Simulation summary

crystal & space group & system & method & remark & surface energy [J/m2] \\
\hline
Co4Ni3 intermetallic & Immm, orthorhombic & (100) facet, 6.1 Å slab & vdW-DF2 & doubtful: it includes the strain energy of another functional's geometry & 1.8 \\
Sc4CNO2 & I4/mmm, tetragonal & (100) facet, 9.0 Å slab & SevenNet-0 (machine-learned potential) & - & 1.0 \\
TaSn intermetallic & P213, cubic & (001) facet, 13.5 Å slab & rMS-RPBEl & doubtful: it includes the strain energy of another functional's geometry & 1.4 \\
HgZnO2 & R-3m & (11-20) surface, 4.8 Å film & DFT-PBEsol & - & 0.5 \\
Ir3CoSi2 & Pmc21 & (110) surface, 3.5 Å film & DFT-HSE06 & doubtful: it includes the strain energy of another functional's geometry & 2.4 \\
Ag2In intermetallic & I41/amd, tetragonal & (001) facet, 12.6 Å slab & PET-OMat-S (machine-learned potential) & - & 0.6 \\
MoVC2 & P-3m1 & (10-10) surface, 7.4 Å film & DFT-r2SCAN & - & 2.2 \\
RhCoPt2 intermetallic & R-3m, rhombohedral & (11-20) facet, 6.7 Å slab & PET-OMat-S (machine-learned potential) & - & 2.3 \\
AuSn intermetallic & Pnma, orthorhombic & (001) facet, 11.1 Å slab & DFT-PBEsol & - & 0.7 \\
MgGaAs & C2 & (001) surface, 22.5 Å film & rVV10 & doubtful: the cells may differ in a second way, such as a distortion that only some of them made, so their differences needn't come from the stated change & 0.4 \\
RbCaCl3 (rubidium calcium chloride) & P4/mbm, tetragonal & (101) facet, 4.4 Å slab & DFT (LDA) & doubtful: it includes the strain energy of another functional's geometry & 0.3 \\
LaPt2SnP (lanthanum platinum tin phosphide) & P4/nmm, tetragonal & (110) facet, 8.9 Å slab & PET-OMat-S (machine-learned potential) & - & 0.8 \\
Mg3ZnAl intermetallic & C2/m, monoclinic & (001) facet, 8.3 Å slab & DFT-r2SCAN & - & 0.8 \\
BaPdGa intermetallic & P213, cubic & (110) facet, 9.6 Å slab & r²SCAN+SOC & doubtful: it includes the strain energy of another functional's geometry & 0.7 \\
Ag2SnS2Se & Cmc21, orthorhombic & (100) facet, 6.1 Å slab & DFT-r2SCAN & - & 0.2 \\
GeS2 & Fdd2, orthorhombic & (010) facet, 20.7 Å slab & DFT-HSE06 & - & 0.3 \\
ZrTi2Mn intermetallic & P4/mmm, tetragonal & (110) facet, 4.2 Å slab & PET-OMat-S (machine-learned potential) & - & 1.5 \\
HfNi2As2 (hafnium nickel arsenide) & P-3m1, trigonal & (11-20) facet, 5.9 Å slab & MACE-MPA-0 (machine-learned potential) & - & 1.2 \\
ordered Mg0.5Zn0.5O & P-4m2, tetragonal & (100) facet, 4.9 Å slab & DFT-r2SCAN & - & 1.4 \\
CaZnAsH & R-3m, rhombohedral & (11-20) facet, 8.2 Å slab & DFT-PBEsol & - & 0.7 \\
BaYAgSe3 & Cmcm & (110) surface, 12.1 Å film & DFT-r2SCAN & - & 0.6 \\
MgSbSe2Br & C2/m, monoclinic & (010) facet, 7.9 Å slab & SevenNet-0 (machine-learned potential) & - & 0.3 \\
wolframite-type MgMoO4 & P2/c, monoclinic & (001) facet, 7.3 Å slab & TM & doubtful: it includes the strain energy of another functional's geometry & 1.3 \\
NaBH4 & P42/nmc & (001) surface, 11.6 Å film & DFT-PBEsol & - & 0.2 \\